Computed values

* 3C-SiC, As substituting for C, defect charge +1, carrier-phonon scattering not included: HSE06 (partly with r2SCAN force constants) + T-matrix and Boltzmann transport (remark: the same calculation in r2SCAN missed its lab check on dopants that give free carriers; the defect's scattering is probably a little low; may not be converged in the phonon mesh; rough, as it's largely extrapolated to long waves) lattice thermal conductivity at 300 K (1e21 defects/cm³) 88.5 W/(m K)